DFT results

| Compound | Case | Functional | Remark | Bond length d(S-C) [Å] | Shortest S(adsorbate)–Y(surface) bond length [Å] | Maximum S–Y bond distance to the substrate [Å] | Vertical distance above the highest heavy atom of the adsorbate-free surface [Å] |
|---|---|---|---|---|---|---|---|
| bixbyite Y2O3 exposing an adsorbate-free (111) plane | S atom (in C2H5S; bonded to C, and to 3 Y of the surface) of reacted EtSH (split into C2H5S (on Y) and H (on O)), adsorbate coverage of 0.52 per nm² | r²SCAN+rVV10 | other products may be lower | 1.83 | 2.90 | 3.04 | 0.9 |